[HSE06 on r²SCAN geometries] low-density a-InGaZnO4 model with ρ = 5.24 g·cm⁻³, O atom (bonded to 1 In and 2 Ga; 3.71 Å from the defect) at interstitial H (charge +1; as a hydroxyl; nearest metals Zn at 2.5 Å, In at 2.7 Å, Ga at 3.2 Å, Ga at 3.4 Å and Zn at 3.5 Å) (remark: such values missed their lab check; a learned potential made the glass): ¹⁷O quadrupolar coupling constant C_Q = 4.76 MHz